r2SCAN+SOC run on HfTi2W2N5 (hafnium titanium tungsten nitride) [R3m] finished: calculated band gap = 0.00 eV